Computed values

clean tungsten (110) surface, reaction HfCl4 → HfCl3* + Cl* at a full inhibitor layer of trimethoxy(propyl)silane (bound by Si(nPr)(OMe)3 → SiC5H13O2* + CH2O* + ½ H2; 2.0 per nm²), surface cell area 1.48 nm²
functional: r2SCAN+rVV10
remark: the inhibitors move aside, over an unknown barrier
transition-state Bader charge of the reacting W atom: 0.30 e
transition-state Bader charge of the reacting Hf atom: 2.48 e
transition-state Bader charge of the reacting Cl atom: -0.64 e